DFT results

[DFT (r2SCAN)] MoFe2GaN (#123): volume-normalized absorption cross section of a small nanosphere in water (400–700 nm) = 13 μm²/μm³, volume-normalized absorption cross section of a small nanosphere in water (700–1350 nm) = 4.1 μm²/μm³
[DFT (r2SCAN)] Pt5Cu6Au (#65): volume-normalized absorption cross section of a small nanosphere in water (400–700 nm) = 17 μm²/μm³, volume-normalized absorption cross section of a small nanosphere in water (700–1350 nm) = 4.3 μm²/μm³
[DFT (r2SCAN)] Ag3GaAl6 (#164): volume-normalized absorption cross section of a small nanosphere in water (400–700 nm) = 5.3 μm²/μm³, volume-normalized absorption cross section of a small nanosphere in water (700–1350 nm) = 1.3 μm²/μm³
[DFT (r2SCAN)] La2Ni2Ga (#71): volume-normalized absorption cross section of a small nanosphere in water (400–700 nm) = 14 μm²/μm³, volume-normalized absorption cross section of a small nanosphere in water (700–1350 nm) = 4.6 μm²/μm³
[DFT (r2SCAN)] NbRuRhPd (#47): volume-normalized absorption cross section of a small nanosphere in water (400–700 nm) = 6.9 μm²/μm³, volume-normalized absorption cross section of a small nanosphere in water (700–1350 nm) = 2.6 μm²/μm³
[DFT (r2SCAN)] YPd6Sn4 (P-6m2): volume-normalized absorption cross section of a small nanosphere in water (400–700 nm) = 18 μm²/μm³, volume-normalized absorption cross section of a small nanosphere in water (700–1350 nm) = 6.3 μm²/μm³
[DFT (r2SCAN)] MgPdCuIn (#216): volume-normalized absorption cross section of a small nanosphere in water (400–700 nm) = 27 μm²/μm³, volume-normalized absorption cross section of a small nanosphere in water (700–1350 nm) = 1.1 μm²/μm³
[DFT (r2SCAN)] LaNiPdSi2 (#119): volume-normalized absorption cross section of a small nanosphere in water (400–700 nm) = 21 μm²/μm³, volume-normalized absorption cross section of a small nanosphere in water (700–1350 nm) = 8.2 μm²/μm³